Ce-doped polar orthorhombic Hf0.5Zr0.5O2 (Pca2₁) with Ce on 6.25% of cation sites, (001)-oriented film at +1% epitaxial strain, biaxial, one Hf15Zr15Ce2O64 special quasirandom structure, uniform switching through the t-phase; LDA (remark: the same calculation in r2SCAN+rVV10 missed its lab check; the tetragonal structure is no minimum here, so the path may pass by others; real films switch at far lower fields); intrinsic coercive field from the maximum slope of the switching path, forward 11.5 MV/cm; intrinsic coercive field from max. dE/dP along the path, backward switching 11.3 MV/cm
H-terminated Si(100)-(2×1), one H per dimer atom, after substituting I for 5.1 H per nm², surface area of 1.18 nm² per cell; r2SCAN+rVV10; mean Bader charge before modification of surface Si bonded to 1 I of the added atoms 0.68 e; mean QTAIM (Bader) atomic charge of surface Si in the modified surface, 1 added I attached 0.44 e; starting mean length of the surviving Si–Si back bonds at surface Si to which 1 added I will be bonded 2.373 Å; avg. Si-Si back bond length, modified surface, intact bonds, surface Si with 1 added I 2.377 Å
Ga-doped polar orthorhombic ZrO2 (Pca2₁) with Ga on 6.25% of cation sites and charge-compensating vacancies on 1.56% of O sites, (111) film, -1% biaxial strain, one Zr30Ga2O63 SQS; r2SCAN+rVV10 (remark: the polar phase is strongly distorted); cell volume normalised by the number of cation sites 33.57 Å³; mean polar shift of the anions from ideal fluorite positions 0.197 Å; in-plane film stress, averaged over the two in-plane directions (tensile > 0) -2.5 GPa
monoclinic HfO2, nickel incorporated on the hafnium sublattice, charge +1, spin 1/2, about C1 symmetry, nucleus: O with 1 Ni at 1.85 Å and 2 Hf at 2.10 to 2.14 Å, 2.55 Å from the atom with the most spin; PBEsol on HSE06 geometries (remark: a lower, rearranged state exists; the ground state is unsure); isotropic ¹⁷O HFCC -7.50 MHz; uniaxial hyperfine constant b of the oxygen-17 nucleus (A∥ = a + 2b) -11.2 MHz; electric quadrupole interaction constant eQV_zz/h of O-17 -7.10 MHz; atomic spin population (Voronoi partitioning) 0.068 electrons
an isolated pair of neutral Cl atoms, lowest electronic state found, relative to the separate atoms; scalar-relativistic LDA (remark: not checked against measurements); interatomic potential energy U(r) at r = 1 Å 74.51 eV; interatomic potential energy U(r) at r = 1.1 Å 44.67 eV; interatomic potential energy U(r) at r = 1.2 Å 25.76 eV; interatomic potential energy U(r) at r = 1.3 Å 13.92 eV; interatomic potential energy U(r) at r = 1.4 Å 6.555 eV; interatomic potential energy U(r) at r = 1.5 Å 2.023 eV
amorphous indium gallium zinc oxide with an atomic ratio of In:Ga:Zn = 3:2:1, Zn atom (bonded to 4 O; 3.76 Å from the defect) at an O vacancy (charge 0; the missing O was bonded to 2 In and 1 Ga; nearest metals In at 1.7 Å, In at 1.8 Å, Ga at 2.4 Å, In at 3.0 Å and Ga at 3.4 Å); HSE06 on r2SCAN geometries (remark: such values missed their lab check; a learned potential made the glass); electric quadrupole interaction constant C_Q(⁶⁷Zn) 21.1 MHz
zinc-blende Ge0.5Si0.5 [No. 216], gold in an interstitial position; r2SCAN with HSE06 band edges (remark: a lower state may be missing); zero-phonon transition energy for hole capture by the q = 0 defect 0.72 eV
reaction Fe(CO)3(OH2)(g) + e⁻ → Fe(CO)3⁺(g) + H2O(g) + 2e⁻; PBE0-D3(BJ)//ωB97X-D3(BJ) (remark: not checked against measurements); E_th (thermochemical, 0 K) 7.80 eV
MoS2 (3 layers, stacking AbA/CaC/AbA), stacking read from the bottom up, capitals denote anions, electrostatically doped in a symmetric double-gate geometry, carrier temperature 300 K, ions clamped; r2SCAN+rVV10 (remark: not checked against measurements); p_1/p_tot (layers numbered from the bottom) at hole doping p_tot = 0.3×10¹³ cm⁻² 0.23; p_2/p_tot (layers numbered from the bottom) at hole doping p_tot = 0.3×10¹³ cm⁻² 0.55; p_3/p_tot (layers numbered from the bottom) at hole doping p_tot = 0.3×10¹³ cm⁻² 0.23; fraction of the added charge held by layer 1 from the bottom with the stack doped to 0.3×10¹³ electrons per cm² 0.18; fraction of the added charge held by layer 2 from the bottom with the stack doped to 0.3×10¹³ electrons per cm² 0.64; fraction of the added charge held by layer 3 from the bottom with the stack doped to 0.3×10¹³ electrons per cm² 0.18
a-InZnO (In:Zn = 1:1), metal atom (of those within 4 Å) whose 1s level changes most at interstitial H (charge +1); LAK on r2SCAN geometries (remark: such values missed their lab check, which had only other elements; a learned potential made the glass; most sites include a lasting rearrangement of the glass); 8-site mean of the magnitude of C_Q = eQV_zz/h for In-115 where the atom in question is In 171 MHz; minimum magnitude of the ¹¹⁵In quadrupolar coupling constant C_Q over 8 In sites 56 MHz; ¹¹⁵In C_Q magnitude (max. of 8 In sites) 318 MHz; ¹¹⁵In C_Q magnitude std. dev. (1σ, 8 In sites) 87 MHz; mean magnitude of the ¹¹⁵In quadrupolar coupling constant C_Q over the 4 sites coordinated by 5 O 236 MHz; mean magnitude of the ¹¹⁵In quadrupolar coupling constant C_Q over the 4 sites coordinated by 6 O 105 MHz
(101) surface of α-cristobalite SiO2 with a single-silanol density of 4.9 nm⁻², etch step (*O)2SiF2 + COF2(g) → (*O)SiF3 + *OCOF (COF2 breaking the Si-O back bond; once the site has reacted with 1 HF), simulation cell of 1.63 nm²; transition-state theory on HSE06-D3(BJ)//r2SCAN+rVV10 (remark: r2SCAN+rVV10 missed its lab check on barriers); log base 10 of the number of barrier crossings per second per open site from the gas at 25 °C and 1 Torr -31.2; log base 10 of the number of barrier crossings per second per open site from the gas at 250 °C and 1 Torr -17.6; log base 10 of the number of barrier crossings per second per open site from the gas at 600 °C and 1 Torr -10.2; log10 of the forward rate constant (s⁻¹) at 25 °C, starting from the adsorbed reactant -26.0; log10 of the forward rate constant (s⁻¹) at 250 °C, starting from the adsorbed reactant -10.0; log10 of the forward rate constant (s⁻¹) at 600 °C, starting from the adsorbed reactant -1.5
Si–O bond cleavage in Si(OH)3-OSi(OH)3 (a cluster model of SiO2) by OH⁻ in aqueous solution, 4 additional explicit water molecules, 1 M etchant, associative mechanism; LC-ωPBE-D3(BJ)/SMD//B3LYP-D4 (remark: this method missed its lab check; the change with temperature is unreliable); log10 of the Eyring rate constant per bond (s⁻¹) at 80 °C and 1 M etchant 2.9
isolated slab of 4 cation layers cleaved from bulk rutile TiO2 (P42/mnm) along the (110) plane, bare surfaces; HSE06 on r2SCAN+rVV10 geometries (remark: not checked against measurements; the k-mesh can miss a band edge); E_vac − E_VBM averaged over both surfaces 8.46 eV; electron affinity χ (two-surface average) 4.81 eV; theoretical bandgap (counting any surface states) 3.65 eV
oxygen vacancy after addition of 2 H in the near-interface region of Al2O3 (amorphous) on In2O3(001) (bixbyite), located in bixbyite-type In2O3 at a distance of 2.4 Å from interface 1; TASK (remark: one site in one model; the same calculation in HSE06 missed its lab check); ε(+2/0) relative to the valence band maximum of bixbyite In2O3 2.62 eV
F atom loss from gaseous CdF2 to form CdF; B2GP-PLYP-D3(BJ)//ωB97X-D3(BJ) (remark: not checked against measurements); BDE at 0 K 4.37 eV
bare Cu(111), ordered monolayer of the amine C10H6F17N (R-NH2 → RNH2*, R = 1H,1H,2H,2H-perfluorodecyl), 3.04 molecules per nm², 1 per cell; BEEF-vdW on rev-vdW-DF2 geometries (remark: not checked against measurements); ΔE_rxn per molecule (vs uncoated surface + gas, negative if favourable) -1.23 eV; substrate workfunction (WF) before SAM deposition 4.98 eV
uncovered (111) face of In2O3 in its bixbyite form, surface In atom (bonded to 5 O, and to Cl of the adsorbate; 1.2 Å below the adsorbate-free surface's top heavy atom) beside the adsorbed product of the step MoO2Cl2 → MoO2Cl* + Cl*, 0.56 nm⁻² coverage; r2SCAN ΔSCF on r2SCAN+rVV10 geometries (remark: its lab check passed, but had no case like this; its calibration, in a metal, may not carry over; the product may have lower forms); In 3d5/2 core-level binding energy (CLBE, from the surface's pre-adsorption vacuum level, aligned to one measured peak) 449.72 eV
(111) surface of germanium with every outermost atom terminated by a single hydrogen atom, etch step (*Ge)3GeH + HF(g) + HF(g) → (*Ge)3GeF + HF(g) + H2(g) (HF replacing H, with a second HF as the proton's relay), simulation cell of 1.25 nm²; HSE06-D3(BJ)//r2SCAN+rVV10 with a ωB97M-V cluster correction (remark: r2SCAN+rVV10 missed its lab check on barriers); activation energy E_a with respect to the adsorbed reactant state 1.46 eV; TS energy relative to isolated reactants 1.03 eV; reverse barrier from the adsorbed products 1.80 eV
Eu-doped polar orthorhombic HfO2 (Pca2₁) with Eu on 12.5% of cation sites and charge-compensating vacancies on 3.12% of O sites, zero stress, single Hf28Eu4O62 SQS, single domain, axis 1 ∥ long axis, axis 3 ∥ P (fluorite reference); LDA (remark: not checked against measurements); C11 352 GPa; C22 386 GPa; C33 387 GPa; C23 140 GPa; C13 131 GPa; C12 158 GPa
Al(acac)(CH3)2 adsorbed on Al/Ir-terminated IrAl(110), acac: acetylacetonate; RPBE//rev-vdW-DF2 (remark: the same calculation in rev-vdW-DF2 missed its lab check; a bond is so stretched that an adsorbate may be little more than its pieces); adsorption energy E_ads (negative = bound) 0.51 eV; E_f (vs. Al(s), CH4(g), H2O(g), H2(g)) 6.30 eV
zinc-blende GaSb [F-43m], interstitial O; DD-RSH-CAM; shortest O–Ga bond length, q = 0 1.80 Å; shortest O–Ga bond length, q = -2 1.94 Å
amorphous InGaZnO4 of low density (4.75 g/cm³), Ga atom (bonded to 4 O; 2.32 Å from the defect) at interstitial H (charge -1; as a hydroxyl; nearest metals Zn at 2.3 Å, Ga at 2.3 Å, In at 2.6 Å, In at 2.8 Å and In at 2.8 Å); HSE06 on r2SCAN geometries (remark: such values missed their lab check; a learned potential made the glass; it may ionize in a larger cell; metals trap two of the electrons, and in HSE06 such forms are almost never as stable as charge +1; includes a lasting rearrangement of the glass); ⁷¹Ga quadrupolar coupling constant C_Q 13.2 MHz
O vacancy in the vicinity of the a-InGa3Zn2O8/a-Al2O3 interface, at a depth of 4.2 Å in amorphous Al2O3 from interface 1, 4-fold coordinated by Al, E_F = E_VBM of a-InGa3Zn2O8, relative to molecular O2; HISS (remark: one site in one model; not checked against measurements); formation energy, charge state +1 3.12 eV; formation energy, charge state 0 7.09 eV
3C-SiC (F-43m) with In on 6.25% of the C sites (3.0×10²¹ cm⁻³), periodic array of neutral dopants, at the undoped r2SCAN lattice, no spin-orbit coupling; TASK on r2SCAN geometries (remark: not checked against measurements; the valence band edge is ill-defined); theoretical mean energy of the lowest impurity band in the gap (above the valence band edge) 1.22 eV; theoretical bottom of the lowest impurity band in the gap (above the valence band edge) 0.99 eV; theoretical top of the lowest impurity band in the gap (above the valence band edge) 1.74 eV; filling of the lowest impurity band in the gap 100 %; share on In of the lowest impurity band in the gap 31 %; share on In's neighbors of the lowest impurity band in the gap 26 %